Simulation summary

V6CrOsRu4 (Immm) / r2SCAN+rVV10 / formation energy -0.30 eV per atom
Al1 O4 W1 (010) (P2$_{1}$/c), 6.8 Å thick / HISS / work function 4.83 eV
dichromium carbide (11-20) (R-3m), 5.5 Å thick / DFT-PBEsol / surface energy 3.74 J/m²
Nb4 Ti4 Zn1 (I4/mmm), neutral Zn-on-Nb antisite (Zn$_\text{Nb}$), 27-atom cell, chemical potentials of the pure elements / r2SCAN+D3(BJ) / formation energy -0.11 eV
ErAuPb (F-43m) / rMS-RPBEl / density of states within about 0.4 eV of the Fermi level 1.598 states/eV per atom / spin polarisation near the Fermi level -86.11 % / largest spin moment on one atom 2.662 μB
Al1 N2 Sc3 (P6$_{3}$/mmc), neutral Al vacancy (V$_\text{Al}$), 48-atom cell, chemical potentials of the pure elements / r2SCAN+D3(BJ)-ATM / formation energy 2.29 eV
Al1 Ga1 Ni3 Zn2 (C2/m) / MACE-MPA-0 (machine-learned potential) / formation energy -0.34 eV per atom
Ag1 Ru2 Y4, (0001)-oriented slab, thickness: approx. 8 Å, indexing: ordered cell, substitution: Gd for outermost Y / DFT-PBEsol / density of states within about 0.2 eV of the Fermi level 0.845 states/eV per atom / spin polarisation near the Fermi level -25.42 % / largest spin moment on one atom 6.963 μB
Ga4 Ge1 Se2 Si1 (I-4) / DFT-PBEsol / formation energy -0.24 eV per atom
Ba1 Ge1 Ir1 (P4/nmm) / MACE-MPA-0 (machine-learned potential) / volume 29.7 Å³ per atom
Cd1 Te3 Zn2 (100) (Cmc2$_{1}$), 6.6 Å thick / hybrid DFT (HSE06) / theoretical smallest direct gap 3.011 eV
Heusler FeCo$_{2}$Ga, Fe-site Ru (Ru$_\text{Fe}$), 1 of 8 replaced / DFT (r2SCAN) / substitution energy 0.71 eV
Ag1 Au1 La4 Li2 O4 Se4 (I-42m) / DFT (r2SCAN) / volume 19.4 Å³ per atom
Au1 Ba2 Ga4 Pt3 (P-4m2), Pt-site Ir (Ir$_\text{Pt}$) (4-fold site), 1 of 12 replaced / N12 / density of states within about 0.4 eV of the Fermi level 0.551 states/eV per atom
In1 La1 Pd1 (10-10) (P-62m), 19.7 Å thick / r2SCAN+SOC / work function 2.76 eV
Co4 Ga3 V1 (I4/mmm) / DFT (r2SCAN) / elastic constant C13 150.9 GPa / elastic constant C33 285.3 GPa / elastic constant C44 124.9 GPa / largest spin moment on one atom 0.814 μB / Poisson's ratio (Hill average) 0.285 / longitudinal speed of sound in a polycrystal 6.090 km/s